RPBE at r²SCAN's lattice run on wurtzite beryllium monoxide (space group P6_3mc), H_i–Va_O complex, q = -3, point group C1 finished: d_min(H–Be) at the defect (104-atom host supercell, 1 k-point) = 1.361 Å